Simulation summary

formula  space group  theory  remark  result
Co4 Mn3 Si1  R-3m  DFT-r2SCAN  -  maximum atomic magnetic moment μ_max 3.12 Bohr magnetons; saturation magnetisation μ_0M_s 1.69 T; unsigned degree of spin polarisation at EF 100 %; magnetic energy difference ΔE = E_other − EFM (lowest-energy other order) 23 meV per magnetic atom
Ce2Ni3ZnSi4  P-4m2  DFT-r2SCAN  -  maximum atomic magnetic moment μ_max 0.62 Bohr magnetons; saturation magnetisation μ_0M_s 0.00 T; unsigned degree of spin polarisation at EF 0.00 %; magnetic energy difference ΔE = E_other − EFM (lowest-energy other order) -6 meV per magnetic atom
Fe1 Zn7  Fm-3m  DFT-r2SCAN  -  maximum atomic magnetic moment μ_max 2.73 Bohr magnetons; saturation magnetisation μ_0M_s 0.27 T; unsigned degree of spin polarisation at EF 1 %; magnetic energy difference ΔE = E_other − EFM (lowest-energy other order) 13 meV per magnetic atom
Ge1 La7 P5  Cmcm  r2SCAN+rVV10  the magnetic order is undecided  maximum atomic magnetic moment μ_max 0.09 Bohr magnetons; saturation magnetisation μ_0M_s 0.02 T; unsigned degree of spin polarisation at EF 1 %
Fe15 Ga1 Ge4  R-3m  DFT-r2SCAN  -  maximum atomic magnetic moment μ_max 2.72 Bohr magnetons; saturation magnetisation μ_0M_s 1.77 T; unsigned degree of spin polarisation at EF 54 %; magnetic energy difference ΔE = E_other − EFM (lowest-energy other order) 28 meV per magnetic atom
CuFeV4O12  C2  r2SCAN+U  -  maximum atomic magnetic moment μ_max 3.99 Bohr magnetons; saturation magnetisation μ_0M_s 0.00 T; magnetic energy difference ΔE = E_other − EFM (lowest-energy other order) -1 meV per magnetic atom
Br1 Cs2 O2  C2/m  rev-vdW-DF2  the magnetic order is undecided  maximum atomic magnetic moment μ_max 0.31 Bohr magnetons; saturation magnetisation μ_0M_s 0.07 T; magnetic energy difference ΔE = E_other − EFM (lowest-energy other order) 0.0 meV per magnetic atom
CsCl-type YbRu  -  DFT-r2SCAN  -  maximum atomic magnetic moment μ_max 0.64 Bohr magnetons; saturation magnetisation μ_0M_s 0.00 T; unsigned degree of spin polarisation at EF 0.00 %; magnetic energy difference ΔE = E_other − EFM (lowest-energy other order) -11 meV per magnetic atom